Computed values

Crystal, Case, Functional, Remark, Average length of the bonds undergoing the stretching vibration [Å]
(101) surface of α-cristobalite SiO2 with 4.9 Q³ silanols/nm², "band of the O-H stretch of OH bonded to Si (one mode per cell) at the reacting site after the step O-H* + SiH2I2 → O-SiH2I* + HI, lateral cell size 1.6 nm²", DFT-PBEsol, the product may have lower forms, 0.970